Computed values

r2SCAN+rVV10 run on unsupported (-111) nanosheet comprising 6 cationic layers of m-Hf0.5Zr0.5O2 (P21/c), Hf and Zr in alternate planes, bare, doped with 1 Ta for Hf and 1 N for O per 44 Å² cell, dopants in the outermost cation layer (remark: not checked against measurements) finished: shortest tantalum–nitrogen distance = 1.91 Å, mean per-bond change in bond vector at large distances from the dopants = 0.00 Å